Computed values

When VWRhAu in Pmmm is calculated with DFT (r2SCAN), the incompressibility is 259 GPa.

We ran PET-OMAD-S (machine-learned potential) on Ir2PdZn3 in Cmmm and found that its incompressibility is 199 GPa.

When Ta2WB4 in Immm is calculated with DFT (PBEsol), the incompressibility is 320 GPa.

We ran DFT (PBEsol) on Cd2BN2Cl in C2/c and found that its incompressibility is 60 GPa.